First-principles data

monoclinic Ag2Cu7 (C2/m, no. 12) by DFT (r2SCAN) => lattice constant a 10.76 Å, length of lattice vector b 2.664 Å, c 8.323 Å, crystallographic density Dx 9.518 g/cm³, average nearest-neighbor distance 2.527 Å, conventional unit-cell parameter β 105.0 °
AuGaSe2 (P42/m) by DFT-PBEsol => Debye temperature ΘD from the average sound velocity 102.9 K
monoclinic LiAuS2 (C2/m, no. 12) by hybrid DFT (HSE06) (remark: doubtful: two programs disagree under PBEsol) => lattice constant a 7.638 Å, shortest interatomic contact 2.352 Å
AuSb (Fm-3m), (110) surface, 4.0 Å film by DFT-PBEsol => electronic DOS in a window of about ±0.2 eV centered on the Fermi energy 0.815 states/eV per atom
ZrCoCu2 (I4/mmm), (100) surface, 7.2 Å film by DFT (LDA) => computed energy gap 0.0 eV
orthorhombic TiGeO4 (P21212, no. 18), neutral v_O (next to 1 Ge and 2 Ti), 24-atom cell, from the pure elements by hybrid DFT (HSE06) => E_f 5.3 eV
TiCrAs (P-62m) by hybrid DFT (HSE06) => electronic DOS in a window of about ±0.4 eV centered on the Fermi energy 0.454 states/eV per atom
trigonal MnCu3Al6(11-20) surface (P3m1, no. 156), 6.1 Å film by hybrid DFT (HSE06) => work function Φ 4.5 eV
monoclinic Ge2SbSe3 (P21/m, no. 11) by rVV10 => formation enthalpy -0.1 eV/atom
ZrCuSn (P-6m2) by PET-MAD-S 1.6 (machine-learned potential) => bulk elastic modulus 108 GPa
Zn4CdIn3Ga4 (I4mm) by PET-MAD-S 1.6 (machine-learned potential) => Hill shear modulus 11.90 GPa, aggregate Young's modulus Y (VRH) 33.15 GPa, largest normal-mode wavenumber at the simulation cell's Brillouin-zone center 191.4 cm⁻¹, enthalpy of mixing ΔH_mix from the P4/nmm end members ZnInGa and ZnCdGa 2.510 meV atom⁻¹, Poisson's ratio (Hill) 0.393, longitudinal sound speed in the polycrystalline material 3.065 km s⁻¹
monoclinic UI2O8 (P21/c, no. 14), S_O (site 2 of 4), 1 in 32 by DFT-PBEsol => lattice constant a 4.154 Å, length of lattice vector b 15.99 Å, c 5.883 Å, average distance from the impurity site to its closest neighbour 2.324 Å, ΔV/V (per-atom volumes) 2.368 %
orthorhombic MgMnZn6 (Amm2, no. 38) by DFT (r2SCAN) => electronic DOS in a window of about ±0.2 eV centered on the Fermi energy 0.299 states/eV per atom, spin polarization P close to the Fermi level -23.55 %, maximum local spin moment 3.503 Bohr magnetons
rhombohedral YNi4Ga2Al(11-20) surface (R-3m, no. 166), 10.0 Å film by hybrid DFT (HSE06) => computed energy gap 0.0 eV
MoAu2 (Cmcm) by DFT-PBEsol => electronic DOS in a window of about ±0.4 eV centered on the Fermi energy 0.825 states/eV per atom
triclinic FePdNi3 (P-1, no. 2) by DFT (r2SCAN) => net magnetization 1.1 Bohr magnetons per atom